Computed values

r2SCAN molecular dynamics gives one impact of a neutral 25 eV Xe atom on Si(100)-(2×1), with one H on each dimer atom (incident along the normal, on a line that passes 1.92 Å from Si 1.2 Å below the top and 0.14 Å from Si 2.5 Å below the top, slab at 0 K) (remark: one trajectory, not a mean) a greatest depth of the Xe (below the host's highest atom, negative above it) of 3.92 Å, a closest approach of the projectile to any H atom of 2.89 Å, a closest approach of the projectile to any Si atom of 2.12 Å, a greatest recoil energy of any of the slab's Si atoms of 5.60 eV and a greatest recoil energy of any of the slab's H atoms of 0.04 eV.